Calculated properties

CdMg$_{7}$S$_{5}$Se$_{3}$ (P3m1, trigonal) / SevenNet-0 (machine-learned potential) / incompressibility 50 GPa
MgAgCd$_{2}$Te$_{4}$ (Ama2, orthorhombic) / GGA-PBEsol / incompressibility 41 GPa
Al$_{5}$B$_{2}$P$_{2}$As$_{5}$ (R3m, rhombohedral) / MACE-MPA-0 (machine-learned potential) / incompressibility 85 GPa
SnGeSi$_{4}$N$_{8}$ (Pm, monoclinic) / PET-MAD-S 1.6+D3(BJ) (machine-learned potential) / incompressibility 186 GPa
CdSc$_{2}$O$_{4}$ (Fd$\bar{3}$m, cubic), under an applied pressure of 4 GPa / HSE / incompressibility 173 GPa
MgTi$_{3}$N (Pm$\bar{3}$m, cubic) / GGA-PBEsol / incompressibility 150 GPa
TiCoIrAl (P4$_{2}$22, tetragonal) / GGA-PBEsol / incompressibility 211 GPa
PtAgCu$_{6}$ (P4/mmm, tetragonal) / SevenNet-0 (machine-learned potential) / incompressibility 135 GPa
NbVN (P4/nmm, tetragonal) / MACE-MPA-0 (machine-learned potential) / incompressibility 262 GPa
CdMg$_{7}$S$_{6}$Se$_{2}$ (P3m1, trigonal) / MACE-MPA-0 (machine-learned potential) / incompressibility 52 GPa
RbTaBr$_{3}$ (P6$_{3}$/mmc, hexagonal) / PET-OMat-S (machine-learned potential) / incompressibility 16 GPa
Ni3InSn2 (P6/mmm) / GGA-PBEsol / incompressibility 127 GPa
PdCu (Pmmn, orthorhombic) / MACE-MPA-0 (machine-learned potential) / incompressibility 148 GPa
Sc$_{4}$BiS$_{3}$ (Pmmm, orthorhombic) / MACE-MPA-0 (machine-learned potential) / incompressibility 77 GPa
TaPd (P4/mmm, tetragonal) / HSE / incompressibility 222 GPa
Hf$_{2}$NbSi$_{2}$Ge (Cmmm, orthorhombic) / GGA-PBEsol / incompressibility 141 GPa
MgPb$_{2}$Sn$_{2}$Se$_{5}$ (R3m, rhombohedral) / PET-OMAD-S (machine-learned potential) / incompressibility 52 GPa
Ba$_{2}$Pt$_{6}$Si (C2/m, monoclinic) / GGA-PBEsol / incompressibility 135 GPa
cubic BaZrO3 (Pm-3m) / PBEsol+U / incompressibility 163 GPa
Sc$_{7}$Ge$_{2}$Te$_{2}$ (Imm2, orthorhombic) / PET-MAD-S 1.6 (machine-learned potential) / incompressibility 72 GPa
Y$_{5}$NiSe$_{4}$ (I4/m, tetragonal) / GGA-PBEsol / incompressibility 80 GPa
ZrPt$_{3}$Ge$_{2}$Si$_{2}$ (Pm, monoclinic) / r²SCAN / incompressibility 142 GPa
CrPt$_{2}$Al (P4/mmm, tetragonal), cell parameters taken from CrPt$_{2}$Ga / r²SCAN / incompressibility 187 GPa
TmCsTe$_{2}$ (R$\bar{3}$m, rhombohedral) / MACE-MPA-0 (machine-learned potential) / incompressibility 25 GPa
Hg$_{3}$STe$_{2}$ (Imm2, orthorhombic) / Stillinger-Weber (force field) / incompressibility 48 GPa
AgIn$_{4}$I$_{5}$ (R$\bar{3}$m, rhombohedral) / r²SCAN / incompressibility 19 GPa
Rb$_{3}$CoH$_{6}$ (Fm$\bar{3}$m, cubic) / N12 / incompressibility 22 GPa
Sr$_{2}$PdH$_{4}$ (I4/mmm, tetragonal) / PET-MAD-S 1.6 (machine-learned potential) / incompressibility 38 GPa
MnFe2Co2 (Fmm2) / MEAM (force field) / incompressibility 188 GPa
LaO$_{2}$ (Fm$\bar{3}$m, cubic) / DFT-LDA (remark: doubtful: the cell is unstable against strain in DFT) / incompressibility 136 GPa
In$_{4}$AlP$_{3}$As$_{2}$ (Imm2, orthorhombic) / GGA-PBEsol / incompressibility 65 GPa
SrYLuF8 (C2/c) / PET-MAD-S 1.6 (machine-learned potential) / incompressibility 92 GPa